With PBE, we obtain for NiPdS2 (Pm) an E_f of -0.37 eV/atom. With r2SCAN+rVV10, we obtain for Cs2InGaBr6 (Fm-3m) an E_f of -1.39 eV/atom. With r2SCAN+U, we obtain for O7V3 (P1) an E_f of -2.27 eV/atom. When O7V3 (C2/c) is measured, the formation enthalpy is -2327.9 kJ/mol (298 K). With r2SCAN+U, we obtain for MgO4SiV (Imma) an E_f of -2.86 eV/atom. Calculations on ScTi (P-6m2) with PBE yield an E_f of 0.10 eV/atom. With r2SCAN, we obtain for BeLiO4P (Pna21) an E_f of -2.69 eV/atom. With r2SCAN+rVV10, we obtain for Be2Cl3F (P-31m) an E_f of -2.14 eV/atom. Calculations on NiPY (Pnma) with PBE yield an E_f of -1.14 eV/atom. Calculations on rock-salt BaTe with HSEsol yield an E_f of -2.05 eV/atom. As measured, it has a formation enthalpy of -269.6 kJ/mol, or -1.397 eV/atom. Calculations on Ba2InS5Sc (Cmc21) with PBE yield an E_f of -1.69 eV/atom. Calculations on B6CoV2 (P6/mmm) (spin polarization neglected) with r2SCAN yield an E_f of -0.44 eV/atom. With r2SCAN+U, we obtain for K2NiF4-type CrO4Sr2 an E_f of -2.79 eV/atom. Calculations on anatase HfO2 (I41/amd) with r2SCANh yield an E_f of -3.80 eV/atom. When HfO2 (phase not stated) is measured, the formation enthalpy is -1118 kJ/mol, or -3.862 eV/atom (298 K). With PBE, we obtain for LiN2W (P63/mmc) an E_f of -0.57 eV/atom. Calculations on GeOS2Sr (P212121) with r2SCAN yield an E_f of -1.73 eV/atom. Calculations on AsC6F9Sb2 (Pm) with r2SCAN+rVV10 yield an E_f of -1.59 eV/atom. Calculations on CrMnSe3V (Cc) with r2SCAN yield an E_f of -0.86 eV/atom. Calculations on CuF3 (Fd-3m) with r2SCAN yield an E_f of -1.64 eV/atom. Calculations on NiO3Ti (R3c) with r2SCAN+U yield an E_f of -2.47 eV/atom. When NiO3Ti (R-3) is measured, the formation enthalpy is -1202.4 kJ/mol (298 K). Calculations on AlOs2Ti (Fm-3m) with r2SCAN yield an E_f of -0.66 eV/atom. Calculations on AgS2Sc (R3m) with r2SCAN yield an E_f of -1.43 eV/atom. Calculations on MnO6U2 (Immm) with r2SCAN+rVV10 yield an E_f of -3.18 eV/atom. Calculations on Cs3LiBS4 (P-1) with PBE yield an E_f of -1.05 eV/atom. Calculations on ordered W0.75Mo0.25C (P-6m2) with r2SCAN yield an E_f of -0.17 eV/atom.